compound	symmetry	case	method	remark	result
baddeleyite-type HfO2	-	point defect Mo_i	HSE	a lower state may be missing; less sure for a partly filled d or f shell; the host's gap may be too narrow; this method missed its lab check	ε(5+/4+) − E_v 1.31 eV; E_c − ε(5+/4+) 4.38 eV; ε(4+/3+) − E_v 1.91 eV; E_c − ε(4+/3+) 3.77 eV; ε(3+/2+) − E_v 2.70 eV; E_c − ε(3+/2+) 2.99 eV
In3AlAs4	P-43m	point defect P_Al, atomically ordered alloy	r2SCAN+rVV10 with HSE06 band edges	spin-orbit coupling matters here, and is left out	ε(2+/+) − E_v 0.58 eV; E_c − ε(2+/+) 0.45 eV; ε(+/0) − E_v 0.89 eV; E_c − ε(+/0) 0.15 eV
4H-SiC	-	nearest-neighbor F_C–V_Si pair, h site of Si, k site of C, net magnetization 1 μB in the -2 charge state and 0 μB in the -3 charge state, -3 charge state in a metastable structure	HISS	this method missed its lab check	ε(2-/3-) − E_v 3.27 eV; E_c − ε(2-/3-) 0.41 eV
Cu on Mo's site in free-standing monolayer 2H-MoS2	-	-	r2SCAN+rVV10 + SOC	such values missed their lab check	ε(+/0) − E_v 0.14 eV; E_c − ε(+/0) 1.59 eV; defect level ε(+1/0) with respect to the vacuum level -5.99 eV; ε(0/-) − E_v 1.06 eV; E_c − ε(0/-) 0.67 eV; defect level ε(0/-1) with respect to the vacuum level -5.06 eV